DFT results

Ti8N5 (P-4m2) was studied in GFN1-xTB (tight binding), where its atomic volume equals 11.3 A^3/atom.

Within MACE-MPA-0 (machine-learned potential), HfHgNSb (#156) (remark: doubtful: it relaxed to a cell whose proportions differ from the given one's by over 8%) is found to have a ΔH<sub>f</sub> of 0.29 eV per atom.

Within r2SCAN, a sheet of S<sub>2</sub>Te<sub>2</sub>VW (+1.5% biaxial strain in its plane) is found to have a density of states N(E) averaged over approximately E<sub>F</sub> ± 0.2 eV of 0.342 states/eV per atom, a spin polarisation near the Fermi level of -40.55 % and a maximum local spin moment of 0.779 μ_B.

MoO<sub>9</sub>W<sub>2</sub> (#164) (+2.4% biaxial strain in the (11-20) plane, other dimensions held) was studied in PBEsol, where its calculated E<sub>g</sub> (direct) equals 0.524 eV.

Within AM05, a sheet of zinc chloride (ZnCl<sub>2</sub>) (-2% biaxial strain in its plane) is found to have an avg. in-plane σ<sub>2D</sub> (tension > 0) of -1.356 N/m.

Within r2SCAN, ordered Hf<sub>0.25</sub>Zr<sub>0.25</sub>Ti<sub>0.5</sub>O<sub>2</sub> (#12) (-0.5% biaxial strain in the (100) plane) is found to have a longest Hf–neighbour distance in the first coordination sphere of 2.090 angstrom and an out-of-plane strain normal to (100) of 0.617 %.

A sheet of ordered SnS<sub>0.5</sub>Se<sub>1.5</sub> was studied in PBE, where its lattice parameter a equals 3.829 angstrom, its b-axis length equals 13.23 angstrom, its mean NN distance equals 2.673 angstrom and its thickness d from the bottommost to the topmost atom equals 3.366 angstrom.

Al<sub>2</sub>N<sub>5</sub>ScY<sub>2</sub> (#160) was studied in PBEsol, where its effective mass of electrons equals 0.30 m_e.

MnS<sub>8</sub>Ta<sub>4</sub> (#194) (+1.2% biaxial strain in the (0001) plane) was studied in PBE, where its magnetic moment equals 0.32 μB/atom.

HfSiC2 (R3m) was studied in PET-MAD-S 1.6 (machine-learned potential), where its incompressibility equals 158 GPa.

CuNbO3 (R-3c) was studied in PBE, where its incompressibility equals 206 GPa.

tetragonal barium titanate (#99) (+2% biaxial strain in the (110) plane, other dimensions held) was studied in rigid-ion Morse (force field) (remark: doubtful), where its E<sub>strain</sub> equals 12.04 meV/atom and its mean in-plane stress (negative in compression) equals 7.174 GPa.

O<sub>6</sub>Si<sub>2</sub>Sn (#5) (-1.5% uniaxial strain along [100]) was studied in PBE0@PBE, where its calculated E<sub>g</sub> (direct) equals 6.043 eV.

AlGa<sub>5</sub>N<sub>6</sub> (#8) (-3% biaxial strain in the (001) plane) was studied in PBE, where its longest Al–neighbour distance in the first coordination sphere equals 1.902 angstrom and its out-of-plane strain normal to (001) equals 2.099 %.

zirconium silicon telluride (ZrSiTe) (#129) (+0.5% biaxial strain in the (100) plane) was studied in PBE+D3(BJ), where its E<sub>strain</sub> equals 0.536 meV/atom and its mean in-plane stress (negative in compression) equals 0.854 GPa.

NbO<sub>4</sub>Ru (#65) was studied in PBEsol, where its ΔH<sub>f</sub> equals -1.86 eV per atom.